CsSbS2 (P21/c), holes | HSE06+SOC | highest power factor over relaxation time (300 K) 24 ×10¹⁰ W/(m K² s) | highest power factor over relaxation time (600 K) 30 ×10¹⁰ W/(m K² s) | highest power factor over relaxation time (900 K) 30 ×10¹⁰ W/(m K² s)
tetragonal AgAlMg2Te4 (I-42m, No. 121) | r²SCAN | refractive indices for light polarised (across c) 2.477 | refractive indices for light polarised (along c) 2.429
trigonal Mo3S2Se2Te2 (P3m1, No. 156) | HSE06+SOC | undoped Seebeck coefficient (300 K) 22 μV/K | undoped Seebeck coefficient (600 K) 15 μV/K | undoped Seebeck coefficient (900 K) 5 μV/K
rhombohedral GeMg4Sn (R-3m, No. 166) | r²SCAN | electronic permittivity 14.4 | ionic permittivity 7.00 | refractive index 3.80 | birefringence 0.017 | reflectance below the gap 0.340 | electronic polarisability 27.6 Å³ per formula unit
orthorhombic AlCuS4Sn (Imma, No. 74), negative charge carriers (e⁻) | HSE06+SOC | Seebeck coefficient at 900 K (doping 1e+18 per cm³) -606 μV/K | Seebeck coefficient at 900 K (doping 1e+19 per cm³) -409 μV/K | Seebeck coefficient at 900 K (doping 1e+20 per cm³) -216 μV/K | Seebeck coefficient at 900 K (doping 1e+21 per cm³) -70 μV/K
orthorhombic B4La5N9 (Pbcm, No. 57) | r2SCAN+SOC | undoped Seebeck coefficient (900 K) -421 μV/K
monoclinic Cl4Hf (P2/c, No. 13) | r2SCAN and r2SCAN+rVV10 | highest polar longitudinal frequency 399 cm-1
Cu3Au-type Ir3V, for T = 600 K | r²SCAN | cubic forces at classical thermal displacements percent of harmonic 20 | four phonon percent of heat carrying phonons scattering 22 | tunnelling percent of conductivity 4